compound  space group  system  theory  remark  result  experimental value
TiSnS4  -  sheet  RPBE  -  calculated Eg 0.16 eV  -
NaScO2  R-3m  Cd substituting for Na, under +4.5% of biaxial strain in the (0001) plane, 1 in 7  HSE06  -  calculated maximum gap around the Fermi energy 3.347 eV; calculated gap between the highest occupied and lowest unoccupied levels 0.479 eV; net spin magnetic moment per cell 0.988 μ_B; largest local magnetic moment (spin contribution) 0.309 μ_B  -
NiAs-type ZrTe(10-10)  -  d_slab = 12.8 Å  PBEsol  -  WF 3.73 eV  -
HfSeS  P-3m1  substitutional Bi on the Hf site (next to 6 Se), substitution level 1/12  PBE+D3(BJ)  -  substitutional energy 4.09 eV  -
GaP  R-3m  -  PBE+D3  -  E_form -0.32 eV/atom  GaP (zincblende, F-43m): formation enthalpy = -100.4 kJ/mol (298.15 K)
MoGeSi(110)  I4mm  d_slab = 9.3 Å  PBEsol  -  WF 4.20 eV  -
CaSn  Cmcm  (010) surface, 11.3 Å film  LDA  -  density of states N(E) averaged over approximately EF ± 0.2 eV 0.470 states/eV per atom  -
ZrGeO4  P21/c  -  MACE-MPA-0 (machine-learned potential)  -  E_form -2.54 eV/atom  -
ordered Sc0.125In0.375Ga0.5N  P1  -  PBE  doubtful: it includes the strain energy of another functional's geometry  energy of mixing ΔE_mix (reference states: InGaN2 and ScGaN2, both in space group Cm) 1.431 meV per atom  -
SnGe2SeTe2(010)  Cm  d_slab = 8.3 Å  r2SCAN  doubtful: it includes the strain energy of another functional's geometry  surface energy per unit area 0.19 J m-2  -
CoPtSi2  P21  (001) surface, 4.7 Å film  PBEsol  -  density of states N(E) averaged over approximately EF ± 0.2 eV 0.534 states/eV per atom  -
FeNi3(100)  I4/mmm  d_slab = 7.0 Å  PBEsol  -  average nearest-neighbour interatomic distance 2.411 Å; extent of the slab's atomic coordinates along the surface normal 5.152 Å; smallest interatomic separation 2.403 Å  -
Ge5Si  P-3m1  -  r2SCAN  -  calculated maximum gap around the Fermi energy 0.218 eV; calculated gap between the highest occupied and lowest unoccupied levels 0.218 eV  -
Si3GeSn2(11-20)  P3m1  4.2 Å layer with hydrogen surface passivation  PBE  -  calculated Eg 1.90 eV  -
ordered Ge0.25Si0.75(100)  Pmn21  7.8 Å layer with hydrogen surface passivation  PBEsol  -  film thickness t between the outermost non-hydrogen atom centers 5.817 Å; shortest distance between non-H atoms 2.340 Å  -
Sn3AlZr5  P63/mcm  -  PBEsol  -  E_form -0.68 eV/atom  -